Computed values

monoclinic PbMg<sub>7</sub>PdSn<sub>15</sub>O<sub>40</sub>(120) surface in Pm by DFT-r2SCAN (remark: may be polar) -> surface energy σ 0.86 J/m²
AgCO2 in P21/c, (10-1) surface by DFT-r2SCAN -> surface energy σ 0.59 J/m²
monoclinic Cs<sub>6</sub>Cu<sub>12</sub>ScTi<sub>2</sub>Mo<sub>2</sub>ReTe<sub>8</sub>Se<sub>12</sub>S<sub>4</sub>(001) surface in Pm by DFT-r2SCAN -> surface energy σ 0.12 J/m²
SrTiF6 in Fm-3m, (100) surface by DFT-r2SCAN -> surface energy σ 0.29 J/m²
rhombohedral CsPt<sub>2</sub>Al<sub>2</sub>(0001) surface in R-3m by r2SCAN+rVV10 -> surface energy σ 0.34 J/m²
tetragonal Nb<sub>10</sub>ZnAl<sub>4</sub>(221) surface in P4<sub>2</sub>/mnm by DFT-r2SCAN -> surface energy σ 2.41 J/m²
orthorhombic ScGe (scandium monogermanide) in Cmcm, (001) face by DFT-r2SCAN -> surface energy σ 1.26 J/m²
KRh2As2 in I4/mmm, (001) surface by DFT-r2SCAN -> surface energy σ 0.36 J/m²
cubic PdAl<sub>2</sub>(311) surface in Fm-3m by DFT-r2SCAN -> surface energy σ 1.33 J/m²
monoclinic ZrS (zirconium monosulfide) in C2/m, (20-1) face by DFT-r2SCAN -> surface energy σ 0.78 J/m²
orthorhombic Pt<sub>5</sub>Si<sub>3</sub>(110) surface in Pbam by DFT-r2SCAN (remark: perhaps lowered by a distortion) -> surface energy σ 1.27 J/m²
tetragonal Sr<sub>2</sub>Sc<sub>5</sub>In<sub>3</sub>O<sub>2</sub>(001) surface in I4/mmm by DFT-r2SCAN -> surface energy σ 0.38 J/m²
TaW2Mo in C2/m, (11-1) surface by DFT-r2SCAN -> surface energy σ 3.26 J/m²
orthorhombic K<sub>3</sub>WAsSe<sub>3</sub>(210) surface in Pnma by DFT-r2SCAN -> surface energy σ 0.23 J/m²
ZrPb2 in P6222, (10-10) surface by DFT-r2SCAN -> surface energy σ 0.84 J/m²
V3AuC2 in P63/mmc, (0001) surface by DFT-r2SCAN -> surface energy σ 1.63 J/m²